When La2O3 [P-3m1] (A-type structure, in tension along [10-10], other stresses relaxed) is calculated with PBEsol (remark: the same calculation in r2SCAN missed its lab check), the tensile σ_ideal (first true-stress peak) is 12.1 GPa.
When Tl substituting for Au at the Σ7 (321)[-111] symmetric tilt grain boundary in fcc Au (0 K tensile test normal to the grain boundary with no lateral cell relaxation, one Tl atom for every 0.32 nm² of boundary, 44-site bicrystal model measuring 5.1 Å in its narrowest direction with a boundary every 12 Å) is calculated with PBEsol (remark: not checked against measurements; a rearranged structure's, as it gave way in part first, so it may depend much on the loading steps; usually a few % past an instability), the highest normal stress reached in ideal tensile deformation is 8.2 GPa.